Within DD-r²SCAN, the magnesium-phosphorus pair (Mg_Si–P_Si) in β-trisilicon tetranitride (minimum-energy configuration at every charge state) (remark: the supercell may bias an open shell's anisotropy; not checked against measurements) is found to have a lowest principal elastic dipole moment at charge 0 (positive sign: defect expands the lattice) of 7.6 eV, an intermediate eigenvalue of the elastic dipole tensor in charge state 0 (positive for lattice expansion) of 11.4 eV and a highest principal component of the elastic dipole tensor, P_max (charge state 0, positive for expansion of the host) of 12.9 eV.
Within r²SCAN, Ta on Hf's site next to interstitial H in monoclinic HfO2 (P21/c) (net spin 0 μB at charge +2 and 1 μB at charge +1, in a metastable form at charge +1) (remark: one charge is never the lowest (negative U); the pair isn't bound at some charges; the host also self-traps holes; such barriers missed their lab check, and real ones can be far lower) is found to have a classical hole-capture energy barrier from the crossing of the configuration-coordinate curves, initial charge +1 of 2.19 eV.
The ligand transfer O* + SiF4 → O-SiF3* + F*, which hands F to a top Zr atom (originally bonded to 6 O) on bare (-111) surface of monoclinic ZrO2 (A = 1.33 nm² per surface cell) was studied in r²SCAN+rVV10 (remark: not checked against measurements; a higher saddle may lie on the way; the saddle covers only a later part of the step; the saddle covers only part of the step), where its reverse activation energy equals 0.24 eV.
Within harmonic transition-state theory on r²SCAN+rVV10//rev-vdW-DF2, the reaction Ni(CH2CHCH2)(Cp)* → Ni(cyclo[CCHCHCHCH])(CH2CHCH2)* + H* on Al/Ni-terminated NiAl(110) precovered with 0.6 Ni(Cp) per nm² (lateral cell area: 1.64 nm²) (remark: the same calculation in rev-vdW-DF2 missed its lab check on clean surfaces' barriers; an adsorbate's ring lies on the surface, and has nearly left its metal; DFT didn't follow the whole path) is found to have a log₁₀(k_−1/s⁻¹), reverse step, per site with θ = 1 for each reacting adsorbate, T = 300 °C of -3.6.
An In atom (with a share of the trapped electrons; neighbours O at 2.18, 2.24 and 2.33 Å; nearest metal Zn at 3.04 Å; 1.95 Å from the defect) at an O vacancy holding one H (charge -1; as H on metal; the missing O was bonded to 3 In; nearest metals In at 1.9 Å, In at 2.2 Å, In at 2.2 Å, Zn at 3.5 Å and Zn at 3.5 Å) in amorphous In-Ga-Zn oxide (In:Ga:Zn = 3:1:2) was studied in r²SCAN (remark: such values missed their lab check, which had only other elements; a learned potential made the glass; it may ionize in a larger cell; metals trap two of the electrons, and in HSE06 such forms are almost never as stable as charge +1; includes a lasting rearrangement of the glass), where its ¹¹⁵In C_Q equals 179 MHz and its EFG asymmetry parameter η equals 0.51.
Rh-doped stepped Mo(321) (one dopant atom on the Mo site 0.7 Å below the surface) was studied in BEEF-vdW on rescaled rev-vdW-DF2 geometries (remark: the same calculation in rev-vdW-DF2 missed its lab check on pure metals), where its Rh_Mo defect formation energy with chemical potentials from solid Rh and solid Mo equals -0.32 eV and its E_seg (vs. equivalent site 4.0 Å deep, negative when this site is preferred) equals -0.80 eV.
Within transition-state theory on ωB97M-V//r²SCAN+rVV10, the reaction O-H* + Ti(NMe2)4 → O-Ti(NMe2)3* + HNMe2 (first ligand exchange) on hydroxylated hexagonal La2O3(0001), with 10.0 OH per nm² (1.20 nm² cell) (remark: r2SCAN+rVV10 missed its lab check on barriers) is found to have a log10 k (s⁻¹) for barrier crossing from the adsorbed state, 100 °C of 10.0, a log10 k (s⁻¹) for barrier crossing from the adsorbed state, 200 °C of 10.7, a log10 k (s⁻¹) for barrier crossing from the adsorbed state, 300 °C of 11.2 and a log10 k (s⁻¹) for barrier crossing from the adsorbed state, 400 °C of 11.5.
an excess Ir atom in non-crystalline Hf2Si2O5N2 (εF = Eg/2, referenced to the VBM) was studied in PBEsol on r²SCAN geometries (remark: not checked against measurements; a learned potential made the glass; no lower charge was tried), where its stable charge state q equals -1 e.
Within PBEsol, a triangle-shaped rhodium nanoisland containing 15 atoms on the (111) terrace of Rh (metallic rhodium) (Fm-3m, cubic) (enclosed by square-microfacet (A) steps, one atom high on bulk lattice sites, without reconstruction, 6×6 slab supercell) is found to have a vacuum work function of 4.84 eV.
Within TASK, N substituting for O near the a-Al2O3/a-In3GaZn2O8 interface (mixed Ga/In/Zn coordination (1/1/2), 6.9 Å inside a-In3GaZn2O8 from interface 1) (remark: one site in one model; the glass itself may hold the carrier; includes a wider rearrangement of the stack; not converged with the cell's size; the same calculation in HSE06 missed its lab check) is found to have an ε(+5/+3) − E_VBM, a-In3GaZn2O8 of 0.47 eV and an ε(+3/-1) − E_VBM, a-In3GaZn2O8 of 0.76 eV.
GaAs:Hf (F-43m, N_Hf = 6.9×10²⁰ cm⁻³, 3.12% of Ga sites) (neutral dopants arranged periodically, cell fixed to the undoped r2SCAN cell) was studied in r²SCAN (remark: the same calculation in HSE06 missed its lab check; dopant states pin the Fermi level, so the carrier count is an estimate), where its [m_opt(SOC) − m_opt(no SOC)]/m_opt(no SOC) for the rigid-band pristine host with the same number of electrons equals -1 %.
Within PBEsol on HSE06 geometries, a cobalt dopant on a tin site (Co_Sn) in rutile tin(IV) oxide (charge 0, spin 1/2, about D2h symmetry, nucleus: Sn with 6 O at 2.06 to 2.07 Å, 5.74 Å from the atom with the most spin, mean of 8 alike) (remark: the isotropic part lacks core polarization) is found to have a Fermi contact term of the ¹¹⁹Sn hyperfine interaction of -0.09 MHz and an anisotropic ¹¹⁹Sn hyperfine coupling constant b (A∥ = a + 2b) of -0.11 MHz.
An O atom (bonded to 1 In and 2 Zn at 1.96 to 2.01 Å) in amorphous In-Ga-Zn oxide (In:Ga:Zn = 3:1:1) (defect-free, quenched sample 7) was studied in LAK on r²SCAN geometries (remark: such values missed their lab check; a learned potential made the glass), where its ¹⁷O quadrupole coupling constant (C_Q) equals 5.07 MHz.
Within r²SCAN+rVV10//rev-vdW-DF2, Al(N(CH3)2)2F adsorbed on Al-terminated D023-ZrAl3(110) (remark: the same calculation in rev-vdW-DF2 missed its lab check) is found to have an adsorption energy, with more negative values meaning stronger binding of -3.34 eV and a reaction energy of formation from solid aluminum and the gases CH4, NH3, HF and H2 of -0.90 eV.
Within ωB97M-V without VV10//ωB97X-D3(BJ), gaseous Pt(CO)3(NMe3) (name: tricarbonyl(trimethylamine)platinum) (remark: not checked against measurements) is found to have a static electronic polarizability (αxx + αyy + αzz)/3 of 19.6 Å^3.
The chlorine-lithium pair (Cl_O–Li_Ga) in β-gallia (charge 0, spin 1/2, on the Ga site with 4 O at a mean 1.84 Å and the O site with 3 Ga at a mean 1.91 Å, about C1 symmetry, nucleus: Cl with 1 Li at 2.27 Å and 2 Ga at 2.33 to 2.35 Å, part of the defect, 3.01 Å from the atom with the most spin) was studied in PBEsol on HSE06 geometries, where its ³⁵Cl nuclear quadrupole coupling constant e²qQ/h equals 16.2 MHz and its site spin magnetisation (Voronoi-cell integration) equals 0.022 electrons.
F⁻-mediated splitting of GeH2(SiH3)-SiH3 (SiGe model cluster) at its Ge–Si bond under aqueous conditions (no further explicit solvent waters, etchant at 1 M, direct pathway, no adduct) was studied in PBE0-D3(BJ)/SMD//B3LYP-D4 (remark: this method missed its lab check; with so few waters the separated reactants lie too high, so the etchant seems too reactive), where its G_rel of the reactant complex (RC) at 25 °C, with the infinitely separated reactants set to zero equals 17.3 kJ mol⁻¹ and its Gibbs free energy of the product complex relative to the separated reactants at 25 °C equals 91.3 kJ mol⁻¹.
Sn at the Σ5 (310)[001] symmetric tilt grain boundary in fcc Ir (substituting for Ir, 4.28 solute atoms per nm²) was studied in PBEsol + Landauer transport (remark: the same calculation in r2SCAN missed its lab check on pure metals' clean boundaries; the solute changed the boundary's structure; may not be converged), where its change in specific resistance relative to the clean grain boundary equals 0.032 fΩ m², its RA product equals 0.816 fΩ m², its average reflection probability R equals 62.6 % and its Landauer G/A equals 0.7681 ×10¹⁵ S/m².
Interstitial Cu at the In core of the perfect 60° dislocation in InP (F-43m) (Burgers vector 1/2⟨110⟩, line along ⟨110⟩, glide plane (111), core structure: glide set, with a 5/7 ring and a single period, one defect per 16.7 Å of line) was studied in HSE06 on r²SCAN geometries (remark: not checked against measurements), where its thermodynamically stable defect charge state at the core, midgap Fermi level equals 1 e and its lowest-formation-energy charge state in the bulk crystal, EF at midgap equals 1 e.
Within rev-vdW-DF2//r²SCAN+rVV10, the etch step *TaCl + *Cl → TaCl2(g) (the Ta is an adatom, and takes Cl from the terrace) on Ta(110) bearing 0.8 terrace Cl per nm² (A = 1.23 nm² per surface cell) (remark: not checked against measurements; its electronic state is in doubt; the product is barely a minimum) is found to have a reaction energy with the products still adsorbed of 0.22 eV.
Within r²SCAN, an O atom (bonded to 1 Ga and 3 Zn; 3.31 Å from the defect) at interstitial H (charge -1; as a hydroxyl; nearest metals Zn at 2.3 Å, Zn at 2.4 Å, Zn at 2.4 Å, Zn at 2.7 Å and Ga at 2.9 Å) in amorphous Ga-Zn oxide (Ga:Zn = 1:2) (remark: not checked against measurements; a learned potential made the glass; it may ionize in a larger cell; metals trap two of the electrons, and in HSE06 such forms are almost never as stable as charge +1; includes a lasting rearrangement of the glass; without the cell's charged background, about 0.2 eV higher per unit of positive charge; with the core hole its sign may differ) is found to have an O 1s binding energy shift without final-state effects, relative to the O average in the defect-free film of 0.38 eV and an initial-state chemical shift of the O 1s XPS binding energy from the same atom's defect-free value of 0.26 eV.
Within r²SCAN, a Zn atom (bonded to 4 O; 3.94 Å from the defect) at an O vacancy (charge +2; the missing O was bonded to 2 Ga and 1 Zn; nearest metals Zn at 2.0 Å, Ga at 2.4 Å, Ga at 3.0 Å, Zn at 3.5 Å and In at 3.6 Å) in amorphous In-Ga-Zn-O (In:Ga:Zn = 1:4:1) (remark: not checked against measurements; a learned potential made the glass; without the cell's charged background, about 0.2 eV higher per unit of positive charge; with the core hole its sign may differ) is found to have a Zn 1s binding energy shift without final-state effects, relative to the Zn average in the defect-free film of -0.28 eV and an initial-state chemical shift of the Zn 1s XPS binding energy from the same atom's defect-free value of 0.00 eV.
Within TASK on r²SCAN+rVV10 geometries, O-doped 2H-WSe2 (P63/mmc) with 2.08% of Se sites substituted (6.7×10²⁰ cm⁻³) (layered crystal in bulk form, neutral dopant superlattice, r2SCAN+rVV10 cell parameters of the undoped host, SOC excluded) (remark: not checked against measurements) is found to have a number of free carriers each dopant contributes to the host bands of 0.00.
Cu(P(CH3)3)(acac) adsorbed on Al-terminated θ-CuAl2(001) precovered with 5.5 C2H5 per nm² (1.83 nm² cell, acac: acetylacetonate) was studied in optB88-vdW//rev-vdW-DF2 (remark: the same calculation in rev-vdW-DF2 missed its lab check on clean surfaces; the surface itself rearranges; an adsorbed state may be short-lived; it may split as it lands), where its adsorption energy, with more negative values meaning stronger binding equals -1.11 eV.